First-principles data

With r²SCAN, we obtain for SrNi4B in P6/mmm an electric field gradient (EFG) V_zz at boron nuclei of -0.42 ×10²¹ V/m², an electric field gradient asymmetry η at the boron nucleus of 0.00, a magnitude of the B quadrupole coupling constant of 0.414 MHz and a highest nuclear quadrupole resonance frequency of boron of 0.207 MHz.
Calculations on Ba3Mn2WO9 in P-3m1 with r2SCAN+U yield an electric field gradient (EFG) V_zz at manganese nuclei of -0.33 ×10²¹ V/m², an electric field gradient asymmetry η at the manganese nucleus of 0.00, a magnitude of the Mn quadrupole coupling constant of 2.65 MHz, a highest nuclear quadrupole resonance frequency of manganese of 0.795 MHz, an electric field gradient (EFG) V_zz at tungsten nuclei of 0.41 ×10²¹ V/m² and an electric field gradient asymmetry η at the tungsten nucleus of 0.00.
With r²SCAN, we obtain for AgScS2 in R-3m an electric field gradient (EFG) V_zz at silver nuclei of -21.1 ×10²¹ V/m², an electric field gradient asymmetry η at the silver nucleus of 0.00, an electric field gradient (EFG) V_zz at scandium nuclei of 0.21 ×10²¹ V/m², an electric field gradient asymmetry η at the scandium nucleus of 0.00, a magnitude of the Sc quadrupole coupling constant of 1.14 MHz and a highest nuclear quadrupole resonance frequency of scandium of 0.245 MHz.
Calculations on Y3Ni2Si4 in C2/m with r²SCAN yield an electric field gradient (EFG) V_zz at nickel nuclei of 2.37 ×10²¹ V/m², an electric field gradient asymmetry η at the nickel nucleus of 0.17, a magnitude of the Ni quadrupole coupling constant of 9.29 MHz and a highest nuclear quadrupole resonance frequency of nickel of 4.67 MHz.
With r2SCAN+rVV10, we obtain for C13H16Cl2N4O4S in P-1 an electric field gradient (EFG) V_zz at sulfur nuclei of 5.48 ×10²¹ V/m², an electric field gradient asymmetry η at the sulfur nucleus of 0.28, a magnitude of the S quadrupole coupling constant of 9.19 MHz and a highest nuclear quadrupole resonance frequency of sulfur of 4.65 MHz.
Calculations on La5B2N6 in C2/m, No. 12 with r²SCAN yield an electric field gradient (EFG) V_zz at boron nuclei of 2.23 ×10²¹ V/m², an electric field gradient asymmetry η at the boron nucleus of 0.08, a magnitude of the B quadrupole coupling constant of 2.19 MHz and a highest nuclear quadrupole resonance frequency of boron of 1.10 MHz.
With r²SCAN, we obtain for PtCu2Zn in Pmmn, No. 59 an electric field gradient (EFG) V_zz at copper nuclei of 1.53 ×10²¹ V/m², an electric field gradient asymmetry η at the copper nucleus of 0.59, a magnitude of the Cu quadrupole coupling constant of 8.16 MHz, a highest nuclear quadrupole resonance frequency of copper of 4.31 MHz, an electric field gradient (EFG) V_zz at zinc nuclei of -2.22 ×10²¹ V/m² and an electric field gradient asymmetry η at the zinc nucleus of 0.76.
Calculations on NbFeB4 in P6/mmm, No. 191 with r²SCAN yield an electric field gradient (EFG) V_zz at boron nuclei of 0.53 ×10²¹ V/m², an electric field gradient asymmetry η at the boron nucleus of 0.06, a magnitude of the B quadrupole coupling constant of 0.515 MHz and a highest nuclear quadrupole resonance frequency of boron of 0.258 MHz.